1. aqueous [Cu(C2H3N3)2]⁺ ion, linear, singlet, ligand bound by 2 ring N, protonated at ring N ×2; ligand, in any protonation state: 1,2,4-triazole: ωB97M-V/SMD//B3LYP-D4 with no outer waters Cu–N(ring) Wiberg bond index 0.27
2. one ruthenium atom on free-standing monolayer 1H-WSe2 with one tungsten vacancy, as adsorbed, incident from above: r2SCAN+rVV10 Bader charge of Ru 0.31 e, local magnetic moment on the Ru atom from Hirshfeld partitioning 0.08 μB, net spin magnetization 2 μB, shortest Ru–Se interatomic distance 2.28 angstrom
3. 4-atom bismuth cluster on the (111) surface of silicon, each top Si atom capped by one H, most stable configuration found, no reaction with the surface: HSE06+D3(BJ)//r2SCAN+rVV10 (remark: the same calculation in r2SCAN+rVV10 missed its lab check) per-atom atomization energy of the supported cluster, to free atoms and the bare surface 2.25 eV, dissociation energy into adsorbed 2-atom and 2-atom clusters 3.37 eV
4. a-Al2O3 (7.2 OH/nm²), tricarbonyl(1,3-cyclohexadiene)ruthenium adsorbed, lateral cell area 1.11 nm², under 10 Pa of gas: transition-state theory on ωB97M-V//r2SCAN+rVV10 (remark: not checked against measurements; one patch of a glass that a learned potential made; the slab has a lower form) log10(θ) at adsorption-desorption equilibrium for the intact molecule, 250 °C, reactions ignored -6.0
5. Sc-doped polar orthorhombic ZrO2 (Pca2₁) with Sc on 6.25% of cation sites and charge-compensating vacancies on 1.56% of O sites, (111)-oriented film at -2% epitaxial strain, biaxial, one Zr30Sc2O63 special quasirandom structure, uniform switching through the Pbcm phase, oxygen ions passing through the cation planes: r2SCAN+rVV10 (remark: not checked against measurements) activation barrier for ferroelectric switching 120.3 meV per formula unit, total energy change on polarization reversal with the dopant configuration frozen 6.4 meV per formula unit, ferroelectric polarization Ps along c, half of the total reversal 2P_s 65.4 μC/cm², OOP spontaneous polarization 39.0 μC/cm²
6. amorphous InGaZnO4, Ga atom (neighbours O at 1.81, 1.85 and 1.88 Å; H at 1.60 Å; nearest metal Ga at 2.90 Å; 1.6 Å from the defect) at an O vacancy holding one H (charge +1; as H on metal; the missing O was bonded to 1 In, 2 Ga and 1 Zn; nearest metals Ga at 1.8 Å, Zn at 2.1 Å, In at 2.3 Å, Ga at 2.3 Å and Ga at 3.4 Å): DFT (r2SCAN) (remark: not checked against measurements; a learned potential made the glass; without the cell's charged background, about 0.2 eV higher per unit of positive charge; with the core hole its sign may differ) Ga 1s BE shift (initial state only) vs. mean Ga BE of the defect-free film 0.00 eV, defect-induced initial-state shift in the Ga 1s binding energy of the same atom 0.18 eV
7. a-SiO2 with 4.1 OH/nm², reaction O-H* + O-Zr(NEtMe)3* → (O)2Zr(NEtMe)2* + HNEtMe (later ligand exchange; following O-H* + Zr(NEtMe)4 → O-Zr(NEtMe)3* + HNEtMe; the grafted Zr is bonded to one O of the surface), surface cell area 1.45 nm²: transition-state theory on HSE06-D3(BJ)//r2SCAN+rVV10 (remark: r2SCAN+rVV10 missed its lab check on barriers; may be largely strain; one patch of a glass that a learned potential made) log k (base 10, s⁻¹), 100 °C 11.3, log k (base 10, s⁻¹), 200 °C 11.7, log k (base 10, s⁻¹), 300 °C 11.9, log k (base 10, s⁻¹), 400 °C 12.1
8. Pca2_1 ZrO2 (001) slab in vacuum (6 cation layers), c-axis polarization, per 27 Å² cell: 1 extra Cl⁻ on the positive side, 1 extra H⁺ on the negative side: one-shot HSE06 on r2SCAN+rVV10 orbitals and geometries (remark: not checked against measurements; sensitive to the arrangement of H; the k-mesh can miss a band edge) ionization potential E_vac − E_VBM at the positively polarized surface 7.55 eV, ionization potential of the negatively polarized surface 7.24 eV, electron affinity (positive polarization face) 3.02 eV, electron affinity (EA) on the face with negative polarisation charge 2.70 eV, calculated bandgap (counting any surface states) 4.5 eV
9. reaction Mo(CH2CHCH2)Cp(CO)2* → Mo(CH2CHCH)Cp(CO)2* + H* on Mo(110): r2SCAN+rVV10//rev-vdW-DF2 (remark: the same calculation in rev-vdW-DF2 missed its lab check; it probably has a faster way to split) activation barrier relative to the adsorbed reactant 0.91 eV, apparent activation energy relative to the gas-phase reactant -4.83 eV
10. cubic Sc2O3 (space group Ia-3), Mg on Sc's site next to N on O's site, charge +2, C1 symmetry, local vibrational mode: the only one, mainly a stretch of O-N: HSE06 at r2SCAN's lattice (remark: its lab check passed, but had no case like this) ν_harm 1511 cm⁻¹
11. gas-phase reaction Ru(dmpd)2 + Si(NH2)4 → Ru(NHSi(NH2)3)(dmpd) + Hdmpd, second reactant: a molecular model of an amino group; surface modeled: silicon nitride; Hdmpd: 2,4-dimethyl-1,3-pentadiene, dmpd: 2,4-dimethylpentadienyl: transition-state theory with Eckart tunneling on ωB97M-V//ωB97X-D3(BJ) (remark: not checked against measurements) log₁₀[k∞(100 °C)/(cm³ molec⁻¹ s⁻¹)] -28.4, log₁₀[k∞(200 °C)/(cm³ molec⁻¹ s⁻¹)] -25.8, log₁₀[k∞(300 °C)/(cm³ molec⁻¹ s⁻¹)] -24.0, log₁₀[k∞(400 °C)/(cm³ molec⁻¹ s⁻¹)] -22.8
12. hydroxylated monoclinic HfO2(001), with 7.6 bridging OH per nm², O atom (in C6H17HfN2O; bonded to H and Hf, and to Hf of the surface) of the adsorbed product of the step O-Hf(NEtMe)3* + H2O → O-Hf(NEtMe)2(OH)* + HNEtMe (earlier: Hf(NEtMe)4 binds at O-H and loses NEtMe as HNEtMe), coverage 0.95 per nm²: r2SCAN+rVV10 (remark: the product may have lower forms) oxygen–hydrogen bond length 0.96 angstrom, oxygen–hafnium bond length 2.09 angstrom, adsorbate–surface O–Hf bond length 2.26 angstrom, vertical position with respect to the top non-H surface atom prior to adsorption 0.9 angstrom
13. ScPdGa (space group Pnma), after r2SCAN structural relaxation, unit cell with b < a < c: r2SCAN + Boltzmann transport with a constant mean free path (remark: this method missed its lab check; a component's sign depends on the scattering that is assumed; the bands' parts of the mean Hall coefficient nearly cancel, so unequal scattering could change even its sign; so anisotropic that a polycrystal's value can lie far from the mean) ordinary Hall coefficient for B ∥ a and ωcτ ≪ 1 at 295 K (RH < 0 for electrons) 3.73 ×10⁻¹⁰ m³/C, weak-field ordinary Hall coefficient at 295 K with the magnetic field along the b axis -0.342 ×10⁻¹⁰ m³/C, ordinary Hall resistivity per unit field ρH/B at 295 K for weak B along c (negative for electron-like conduction) -0.703 ×10⁻¹⁰ m³/C, ordinary Hall coefficient R0 in the weak-field limit at 295 K, averaged over directions (negative for electron-like carriers) 0.896 ×10⁻¹⁰ m³/C
14. pristine Cu(111), tricarbonyl(trimethylenemethane)ruthenium adsorbed on a full inhibitor layer of hexanethiol (bound by HexSH → C6H13S* + ½ H2; 6.1 per nm²), less one molecule per cell,, 1.48 nm² surface unit cell: transition-state theory on r2SCAN+rVV10 (remark: not checked against measurements; with estimated vibrations) common logarithm of k_des in s⁻¹ for the molecularly adsorbed species leaving intact at 150 °C 12.2
15. tungsten disilicide (space group I4/mmm), freestanding [001]-oriented nanowire, 1.03 nm in diameter,, 48-atom W16Si32 repeat unit: DFT (r2SCAN) fractional coordination loss 1 − ⟨Z⟩/Z_bulk of the ideal cut (neighbors within 3.13 Å) 20 %, fraction of undercoordinated atoms in the ideal bulk-cut structure 75 %
16. aqueous-phase scission of the silicon–oxygen bond in Si(OH)F2-OSiH3 (a molecular model for SiO2) by the HF2⁻ ion, 6 additional explicit waters, etchant concentration 1 mol/L, associative mechanism, alternative to the lowest-energy path located: r2SCAN-D4/SMD//B3LYP-D4 (remark: this method missed its lab check) largest free energy barrier at 25 °C measured from the reactants or any preceding minimum 28.2 kJ mol⁻¹